DFT results

At the optB88-vdW//rev-vdW-DF2 level, the reaction MeCpH* → (MeCp)* + H* on Ir(211) (MeCpH: 1-methylcyclopentadiene) (remark: not checked against measurements) shows a ΔE_rxn (species adsorbed separately) of -0.22 eV.

At the optB88-vdW//r2SCAN+rVV10 level, the reaction O-H* + Hf(NEtMe)4 → O-Hf(NEtMe)3* + HNEtMe (Hf(NEtMe)4 = tetrakis(ethylmethylamido)hafnium) on methylated amorphous SiO₂ with 2.8 Si-CH₃/nm² and 1.4 OH/nm² (model of SiOCH) (1.45 nm² supercell) (remark: not checked against measurements; one patch of a glass that a learned potential made; the slab may have a lower form) shows a reaction energy before product desorption, relative to the separated reactants of -2.77 eV, an energy of the separated products relative to the separated reactants of -1.60 eV, a reaction energy from the separated reactants to the separated products, with the surface annealed of -1.78 eV and a desorption energy of the gaseous by-product of 1.17 eV.

According to optB88-vdW//r2SCAN+rVV10, the reaction MoCl5 → MoCl4* + Cl* at a full inhibitor layer of thiophene (bound by thiophene → C4H4S*; 2.7 per nm²) on bare (110) face of tungsten (1.48 nm² supercell) (remark: not checked against measurements) has a reaction energy before product desorption, relative to the separated reactants of -1.65 eV.

At the r2SCAN+rVV10//rev-vdW-DF2 level, the reaction Pt(cyclo[C(CH2)CHCHCHCH])* → Pt* + cyclo[C(CH2)CHCHCHCH]* on Si-terminated PtSi(011) (axes b < a < c) (remark: this method puts whole depositions too far uphill) shows a ΔE_rxn (species adsorbed separately) of 0.54 eV.